DFT results

ThCBr (C2/m) by r2SCAN+rVV10 -> mean atomic volume 23.5 A^3/atom